First-principles data

Formula, Space group, Case, Functional, γ_surf [J/m2], measured
(110) Li2O2 surface, C2/m, Li termination above O, DFT-r2SCAN, 0.62, -
(01-11) BPt surface, P-3m1, B termination above Pt, DFT-r2SCAN, 1.58, -
Ca3As2, P-3m1, "(10-11) surface, ending in Ca over As", r2SCAN+rVV10, 0.67, -
(100) Ag16Ca6N surface, Im-3m, half a plane of Ca2Ag4 termination above 4 Ag, DFT-r2SCAN, 0.94, -
(111) Ca2Si3Zn surface, Fmmm, ZnSi termination above 2 Ca, DFT-r2SCAN, 0.83, -
(210) cubic perovskite FeO3Sr surface, Pm-3m, half a plane of SrO termination above FeO2, DFT-r2SCAN, 1.22, -
CoFeO(PO4), Pnma, "(100) surface, ending in O over Fe", r2SCAN+U, 1.39, -
(11-22) O6PdSrW surface, P312, "half a plane of O termination above O, half a plane of O and SrPdW", DFT-r2SCAN, 0.96, -
(111) cubic Laves phase Cr2Hf surface, -, half a plane of Cr termination above Hf, DFT-r2SCAN, 2.52, -
(100) MgO4Sc2 surface, Fd-3m, half a plane of Mg termination above Sc2O4, DFT-r2SCAN, 1.37, -
(201) Au2InY2 surface, P4/mbm, Au termination above Y, DFT-r2SCAN, 1.04, -
(11-20) CdInSbTe surface, R3m, CdInSbTe termination above CdInSbTe, r2SCAN+rVV10, 0.46, -
sillimanite (Al2O5Si), -, "(001) facet, AlSiO2 termination above 2 O", DFT-r2SCAN, 1.62, -
(001) C49 Si2Ti surface, -, Si2Ti termination above Si2Ti, DFT-r2SCAN, 1.64, -
(100) Ca2Cu surface, Pnma, half a plane of Ca termination above half a plane of Ca and Cu, r2SCAN+rVV10, 0.66, -
(001) Sn3Sr5 surface, I4/mcm, half a plane of Sn termination above 2 Sr, DFT-r2SCAN, 0.67, -
beta-OsP4, P-1, "(22-1) surface, ending in 2 P over Os3P8", DFT-r2SCAN, 1.80, -
(010) As4Ba3 surface, Fdd2, BaAs termination above BaAs2, r2SCAN+rVV10, 0.59, -
(010) BaO2Zn surface, Cmcm, O termination above Ba, DFT-r2SCAN, 0.91, -
(110) rock-salt CZr surface, -, half a plane of CZr termination above CZr, DFT-r2SCAN, 2.59, CZr (Fm-3m): mean surface energy 0.9 J/m²
(11-22) F6GaInNi surface, P312, F termination above NiInGaF4, r2SCAN+U, 0.39, -
MgMnSe2, P-4m2, "(001) surface, ending in half a plane of Mn over Se", r2SCAN+rVV10, 0.94, -
(101) CoDyGa5 surface, P4/mmm, half a plane of Dy termination above Ga, DFT-r2SCAN, 1.39, -
(011) NiO4Zn2 surface, Imma, half a plane of Ni termination above Zn, DFT-r2SCAN, 1.67, -